Simulation summary

compound	space group	system	method	remark	result
an isolated pair of neutral Pd and W atoms	-	lowest electronic state found, relative to the separate atoms	scalar-relativistic MP2	not checked against measurements; lacks spin-orbit coupling, which matters here	interaction potential at an internuclear distance of 1.1 Å 142.2 eV; interaction potential at an internuclear distance of 1.2 Å 86.49 eV; interaction potential at an internuclear distance of 1.3 Å 52.16 eV; interaction potential at an internuclear distance of 1.4 Å 30.96 eV; interaction potential at an internuclear distance of 1.5 Å 17.69 eV; interaction potential at an internuclear distance of 1.6 Å 9.595 eV
one Cl atom replacing O in a Mo(110)/m-HfO2(010)/Mo(110) heterostructure enriched in O by 5.6 atoms/nm²	-	site in the monoclinic-phase HfO2 film with 3 Hf bonds, 10.1 Å from the electrode's outermost plane at interface 1, 9.4×10¹³ cm⁻²	r2SCAN meta-GGA	one site in one model	defect charge state with E_F aligned to the electrode Fermi level 1 e; ΔN_Bader of the electrode due to the defect (positive for electrons gained) 0.35; net atomic charge of Cl from Bader analysis -0.69 e; shortest interatomic distance from the Cl atom to a bonded neighbor, Hf 2.4 angstrom
magnesium oxide	-	migration of the N_O–V_O pair, path: the lowest for long-range travel, charge +1	r2SCAN meta-GGA	a rival form or path lies close; not checked against measurements	minimum eigenvalue of ΔP_ij = P_ij(saddle) − ⟨P_ij(ground state)⟩, averaged over orientations, P being the elastic dipole tensor (positive for expansion) -7.5 eV; ΔP_2 (ΔP_1 ≤ ΔP_2 ≤ ΔP_3), principal values of the saddle-point elastic dipole minus the orientation-averaged ground-state dipole, positive = expansive -0.3 eV; largest principal value of the saddle-point elastic dipole tensor relative to the orientationally averaged ground-state dipole tensor (positive for lattice expansion) 18.3 eV
gas-phase dissociation tBu → Me2C=CH2 + H	-	parent molecule: tert-butyl radical	CCSD(T)//ωB97X-D3(BJ)	not checked against measurements	bond dissociation energy (BDE) at 0 K 1.48 eV
In-Zn-O in the amorphous phase (In:Zn at. ratio 1:1)	-	In atom (bonded to 5 O; to 6 O without the defect; 2.18 Å from the defect) at an O vacancy (charge 0; the missing O was bonded to 3 In and 1 Zn; nearest metals Zn at 1.9 Å, In at 2.1 Å, In at 2.2 Å, In at 2.7 Å and Zn at 3.3 Å)	r2SCAN meta-GGA	not checked against measurements; a learned potential made the glass; the structure isn't a minimum in HSE06; it may ionize in a larger cell; with the core hole its sign may differ	initial-state In 1s core-level shift (CLS) from the mean In binding energy in the defect-free film 0.04 eV; In 1s binding energy shift without final-state effects, relative to the same atom in the absence of the defect 0.48 eV
Ru(0001) slab with an ordered (2×2) overlayer of O adatoms in threefold hcp positions (¼ monolayer)	-	Si atom (bonded to H and 3 C) of intact adsorbed SiHMe3, θ = 0.99 nm⁻²	RPBE ΔSCF on r2SCAN+rVV10 geometries	not checked against measurements; at best metastable, as a reacted form is lower	core-level Si 2p3/2 binding-energy shift (relative to Si bonded to H and 3 C in gaseous SiHMe3, after adding the adsorbate-free surface's work function) -0.56 eV
4H-silicon carbide	-	Ge at the Si position (GeSi), 4H structure, h site of the Si sublattice, 1 × 10^20 charge-neutral defects per cm³	PBEsol (partly with r2SCAN force constants) + T-matrix and Boltzmann transport	the same calculation in r2SCAN missed its lab check	average phonon-defect scattering rate at 2 THz due to the mass difference only 0.24 ns⁻¹; average phonon-defect scattering rate at 3 THz due to the mass difference only 1.5 ns⁻¹; average phonon-defect scattering rate at 4 THz due to the mass difference only 7.2 ns⁻¹; average phonon-defect scattering rate at 6 THz due to the mass difference only 140 ns⁻¹; average phonon-defect scattering rate at 8 THz due to the mass difference only 91 ns⁻¹; average phonon-defect scattering rate at 12 THz due to the mass difference only 51 ns⁻¹
gaseous Ca(OH)2	-	name: dihydroxocalcium	ωB97X-D3(BJ)	-	zero-point vibrational energy (ZPVE) 0.682 eV; lowest vibrational frequency in the harmonic approximation 31 cm^-1; maximum harmonic wavenumber ν̃_max 4002 cm^-1
a-Si3N4 surface bearing 4.3 NH2 groups and 4.3 NH groups per nm²	-	tetrakis(dimethylamido)hafnium adsorbed on a full inhibitor layer of acetylacetone (enol) (bound by Hacac + NH2* → C5H7O2* + NH3; 3.4 per nm²), 1.16 nm² supercell	HSE06-D3(BJ)//r2SCAN+rVV10	not checked against measurements; one patch of a glass that a learned potential made; the slab has a lower form	adsorption energy of the intact molecule, negative when bound -0.93 eV
bare Cu(111) surface	-	reaction [C2H3O2]* + Hf(NMe2)4 → NMe2* + [C2H3O2]Hf(NMe2)3* (Hf(NMe2)4 = tetrakis(dimethylamido)hafnium) at a full inhibitor layer of acetic acid (bound by AcOH → C2H3O2* + ½ H2; 6.7 per nm²), less one molecule per cell,, 1.48 nm² supercell, gas pressure 10 Pa	transition-state theory on optB88-vdW//r2SCAN+rVV10	not checked against measurements; from a constrained structure, not a true saddle; the top may be a constrained point on the way into the layer; with estimated vibrations	Arrhenius activation energy of the reaction from the adsorbed state at 250 °C 0.46 eV; decadic logarithm of the rate coefficient in s⁻¹ for reaction out of the adsorbed state at 250 °C 5.5; decadic logarithm of the reverse reaction rate constant, k in s⁻¹, at 250 °C 9.1; log10(r_fwd / s⁻¹) per site at 250 °C, reverse reaction neglected -1.2
gaseous RhO3	-	name: rhodium trioxide	B2GP-PLYP-D3(BJ)//ωB97X-D3(BJ)	-	electronic energy of the quartet relative to the doublet 0.67 eV
the gas-phase dissociative electron attachment e⁻ + Al(C5Me5) → Al + C5Me5⁻	-	-	ωB97M-V//ωB97X-D3(BJ)	not checked against measurements	0 K thermochemical limit for the reaction 2.63 eV
non-crystalline Al2O3 carrying 7.2 OH per nm² of surface	-	C atom (in C12H33HfN4; bonded to 3 H and C; 1.1 Å above the adsorbate-free surface's top heavy atom) of reacted Hf(NEtMe)4 (turned into C12H33HfN4 (with H from the slab, on O)), θ = 0.45 nm⁻²	PBEsol ΔSCF on r2SCAN+rVV10 geometries	not checked against measurements; one small patch, and a learned potential made the glass; the surface is metastable, as it has a lower form; other products may be lower	shift in C 1s binding energy from that of C bonded to 3 H and another C in tetrakis(ethylmethylamino)hafnium vapour 0.25 eV
the reaction Si3H8* + Cl* → SiH3SiH2SiH2* + HCl* on Ni/Si-terminated NiSi(010) (axes b < a < c)	-	-	rev-vdW-DF2	this method missed its lab check; an adsorbate has partly split	reaction barrier referenced to the separately adsorbed reactants 1.22 eV
gaseous SiCl3(OSiMe3)	-	-	PBE0-D3(BJ)	-	shortest Si-Cl bond in the coordination sphere of the central atom 2.025 angstrom; upper end of the range of central Si to ligand Cl distances 2.038 angstrom; Si-O bond length (central atom to ligand) 1.590 angstrom; q_IAO of the central Si 1.33 e; QTAIM charge on the central Si 3.07 e
bilayer of α-In2Se3 (fourfold side down) sliding from AbBcA BaAcB to AbBcA CbBaC stacking	-	stacking listed bottom to top, anions in uppercase	HSE06-D3(BJ) on r2SCAN+rVV10 geometries	not checked against measurements; a layer's own planes slip at some shifts, so it may keep its form only by symmetry	electrostatic potential step change (top − bottom, in vacuum) -9.1 mV; switchable 2D polarization (half the absolute change in out-of-plane dipole moment per unit area) 0.040 pC/m
Ge diffusion along the Σ5 (310)[001] symmetric tilt grain boundary in fcc Au	-	-	RPBE	the same calculation in r2SCAN missed its lab check	migration energy of the Ge–vacancy pair on Au sites along [001] 0.36 eV; migration energy of the Ge–vacancy pair on Au sites along [1-30] 0.36 eV
In-doped wurtzite AlN with In on 50% of cation sites	-	0 GPa, Al24In24N48 quasirandom supercell, single configuration	r2SCAN+rVV10	-	effective coordination number of Al 4.0; mean bond length around Al 1.915 angstrom; effective coordination number of In 4.0; mean bond length around In 2.137 angstrom; effective coordination number of N 3.6; mean bond length around N 1.992 angstrom
reaction chain-C6* → 2 CCC* on Si-terminated tetragonal MoSi2(112)	-	chain-C6: a chain of bare carbon atoms	harmonic transition-state theory on RPBE//rev-vdW-DF2	-	log10 of the forward rate constant in s⁻¹ at 200 °C -13.4; log10 of the forward rate constant in s⁻¹ at 300 °C -8.6; log10 of the forward rate constant in s⁻¹ at 400 °C -5.3
Cl on Se's site beside Cl on Se's site in the same plane in free-standing monolayer 2H-WSe2	-	-	r2SCAN+rVV10	a lower bound, as the guest's own compounds aren't counted; not checked against measurements	formation energy in charge state 0, W-rich conditions, with Cl in equilibrium with Cl2 gas 0.18 eV; formation energy in charge state 0, Se-rich conditions, with Cl in equilibrium with Cl2 gas 1.80 eV
TaN	P-6m2	Mo migration by the interstitial mechanism	r2SCAN meta-GGA	-	Bader charge on Mo at the saddle point 0.13 e; Mo magnetic moment at the saddle point 0.0 Bohr magnetons; relaxation volume at the saddle point 25.1 Å^3; d_min(Mo-N) at the TS 1.99 angstrom; d_min(Mo-Ta) at the TS 2.11 angstrom
two-atom system of uncharged Ge and W in free space	-	head-on approach along the lowest potential curve found, at the stated c.m. energy	scalar-relativistic CCSD(T)	not checked against measurements; lacks spin-orbit coupling, which matters here; less sure, as one determinant describes the pair poorly	classical turning point at 30 eV 1.389 angstrom
O vacancy in amorphous In–Ga–O with a cation ratio In:Ga of 1:1	-	mean over sites, Fermi level at the conduction band minimum, against ½O2	HSE06 (relaxed in HSE06)	a learned potential made the glass; not checked against measurements; some of its traps are shallow in r2SCAN, and may ionise in a larger cell	defect formation energy E^f[X^q] for q = 0 3.55 eV
gas-phase ion-pair formation e⁻ + ZnMe(dmp) → ZnMe⁻ + dmp⁺ (rearranged) + e⁻	-	dmp: 3-dimethylaminopropyl	B2GP-PLYP-D3(BJ)//ωB97X-D3(BJ)	not checked against measurements	0 K thermochemical limit for the reaction 7.45 eV
two-atom system of uncharged Ca and Xe in free space	-	lowest-lying state found, measured from the free-atom dissociation limit	scalar-relativistic CCSD(T)	not checked against measurements	interaction potential at an internuclear distance of 3.5 Å 0.201 eV; interaction potential at an internuclear distance of 3.75 Å 0.118 eV; interaction potential at an internuclear distance of 4 Å 0.065 eV; interaction potential at an internuclear distance of 4.4 Å 0.019 eV
SrNi2Ge	P6_3/mmc	-	PBEsol + Boltzmann transport	the same calculation in r2SCAN missed its lab check	electron mean free path λ along a at 295 K, from the ρλ product and the phonon-limited resistivity 9.65 nm; EMFP at 295 K, ∥ c (ρλ product / phonon-limited resistivity) 7.62 nm; electron mean free path along [100], weighted by contribution to the current, at 295 K 9.85 nm; current-weighted electron mean free path along the c axis at 295 K 9.92 nm
bare Si(100), with buckled dimers (p(2×2))	-	Sn atom (in Cl2Sn; bonded to 2 Cl, and to Si of the surface) of reacted SnCl4 (split into Cl2Sn (on Si) and 2 × Cl (on Si)), coverage 0.85 per nm²	r2SCAN on r2SCAN+rVV10 geometries	other products may be lower; less sure, as electrons probably drifted into a level that the hole pulls down	QTAIM charge of Sn in the presence of the core hole, including the hole's charge 0.89 e; ΔN_Bader of the adsorbate (core-hole state minus ground state, overestimates charge transfer) 0.79
reaction IrCl2* + H* → IrCl* + HCl* on the Ir(111) surface	-	-	rev-vdW-DF2	this method puts whole depositions too far uphill; a bond is so stretched that an adsorbate may be little more than its pieces	reaction energy E_rxn, non-interacting separate adsorbates 0.95 eV
gas-phase reaction AlH2(NHMe) → AlH + MeNH2	-	-	PBE0-D3(BJ)	-	transition-state imaginary wavenumber (magnitude) 1429 cm^-1; Al-H distance of the breaking bond at the TS 1.703 angstrom; Al-N distance of the breaking bond at the TS 1.896 angstrom; length of the incipient N-H bond at the first-order saddle point 1.465 angstrom
SiO2 on Si3N4	-	Si atom (bonded to 3 O at 1.70 to 1.74 Å; 1.7 Å from the defect's centre; 1.7 Å into the amorphous SiO2 from the interface) at an O vacancy (charge -1; spin moment 1 μB; 2.7 Å into the amorphous SiO2 from the interface) in a stack	PBEsol ΔSCF on HSE06 geometries	atoms' shifts narrowly missed their lab check; one small model of the interface; the mean of any spin-split line; the frozen core made Si's shifts 12% too large in test molecules; includes this model's interface dipole	ΔE_B(Si 2p) referenced to the average line position inside the a-Si3N4 layer without the defect -1.28 eV
alpha-quartz SiO2	P3221	vacancy of O next to a vacancy of O, charge +1, spin 1/2, about C1 symmetry, nucleus: Si with 2 O at 1.64 Å and 1 Si at 2.41 Å, with the most spin	r2SCAN on HSE06 geometries	this charge is never the stable one	∫(ρ↑ − ρ↓) dV over the atom's Voronoi cell 0.648 electrons
a single Ta adatom on bare Ge(100), with buckled dimers (p(2×2))	-	including any reaction with the surface	rev-vdW-DF2	the same calculation in r2SCAN+rVV10 missed its lab check; may include a change of the surface itself; it reacts with the surface, and a lower structure may well be missing	adatom binding energy E_b, free-atom reference (positive = bound) 6.62 eV